Computed values

La2AgP2O (C2/m) was studied in GGA-PBEsol, where its formation enthalpy equals -1.74 eV/atom.
Within HSE06, Ge$_{3}$Sc$_{2}$Se$_{2}$Te$_{4}$ (R3m) (remark: doubtful: it includes the strain energy of another functional's geometry) is found to have a formation enthalpy of -0.67 eV/atom.